| formula | system | functional | remark | energy relative to the polar Pca21 film [meV per formula unit] |
|---|---|---|---|---|
| Lu-doped antipolar orthorhombic Pbca Hf0.5Zr0.5O2 with 6.25% Lu on the cation sites and 1.56% charge-compensating O vacancies on the O sites | +2% biaxial strain relative to the polar phase's (111) plane, lowest-energy orientation for this phase, one Hf15Zr15Lu2O63 SQS cell | DFT (LDA) | not checked against measurements | -9.1 |
| monoclinic (P21/c) HfO2 with Y on 6.25% of the cation sites and compensating vacancies on 1.56% of the O sites | clamped to the polar phase's (001) plane at +3% biaxial strain, in its own lowest orientation, one quasi-random Hf30Y2O63 cell | HSE06 on r2SCAN+rVV10 geometries | not checked against measurements | -113.6 |
| polar orthorhombic Hf0.5Zr0.5O2 (space group 29) with cation-site Y at 12.5% and compensating O vacancies on 3.12% of the O sublattice | +2% biaxial strain relative to the polar phase's (001) plane, lowest-energy orientation for this phase, one Hf14Zr14Y4O62 SQS cell | DFT (PBEsol) | not checked against measurements | -15.1 |
| monoclinic P21/c ZrO2 co-doped with La (6.25%) and Ta (6.25%) on the cation sublattice | +2% biaxial strain relative to the polar phase's (001) plane, lowest-energy orientation for this phase, one Zr28La2Ta2O64 SQS cell | DFT (r2SCAN) | not checked against measurements | -61.8 |
| Y-doped antipolar orthorhombic Pbca ZrO2 with 12.5% Y on the cation sites and 3.12% charge-compensating O vacancies on the O sites | +2% biaxial strain relative to the polar phase's (001) plane, lowest-energy orientation for this phase, one Zr28Y4O62 SQS cell | DFT (LDA) | not checked against measurements; a more distorted form of the stress-free polar phase is lower | -30.2 |
| polar orthorhombic (Pca21) ZrO2 with Ce on 12.5% of the cation sites | clamped to the polar phase's (001) plane at -2% biaxial strain, in its own lowest orientation, one quasi-random Zr28Ce4O64 cell | r2SCAN+rVV10 | not checked against measurements | -23.9 |
| Be-doped antipolar orthorhombic Pbca ZrO2 with 3.12% Be on the cation sites and 1.56% charge-compensating O vacancies on the O sites | -2% biaxial strain relative to the polar phase's (111) plane, lowest-energy orientation for this phase, one Zr31BeO63 SQS cell | HSE06 on r2SCAN+rVV10 geometries | not checked against measurements | -20.3 |
| polar orthorhombic HfO2 (space group 29) with cation-site Sr at 6.25% and compensating O vacancies on 3.12% of the O sublattice | -2% biaxial strain relative to the polar phase's (001) plane, lowest-energy orientation for this phase, one Hf30Sr2O62 SQS cell | DFT (r2SCAN) | not checked against measurements | -23.2 |
| Sr-doped antipolar orthorhombic Pbca Hf0.5Zr0.5O2 with 6.25% Sr on the cation sites and 3.12% charge-compensating O vacancies on the O sites | +2% biaxial strain relative to the polar phase's (001) plane, lowest-energy orientation for this phase, one Hf15Zr15Sr2O62 SQS cell | r2SCAN+rVV10 | not checked against measurements | -38.6 |
| Sn-doped antipolar orthorhombic Pbca ZrO2 with 6.25% of the cation sites occupied by Sn | 0% biaxial strain relative to the polar phase's (111) plane, lowest-energy orientation for this phase, one Zr30Sn2O64 SQS cell | DFT (PBEsol) | not checked against measurements | -9.0 |
| ZrO2 in the antipolar orthorhombic Pbca structure with a non-compensated O vacancy content of 1.56% (per O site) | Zr32O63 cell, energetically most favorable orientation of this phase when held to the polar phase's (111) plane at -2% equibiaxial strain | DFT (LDA) | not checked against measurements | -20.5 |
| polar orthorhombic HfO2 (space group 29) with cation-site Sr at 3.12% and compensating O vacancies on 1.56% of the O sublattice | +2% biaxial strain relative to the polar phase's (001) plane, lowest-energy orientation for this phase, one Hf31SrO63 SQS cell | DFT (PBEsol) | not checked against measurements | -14.8 |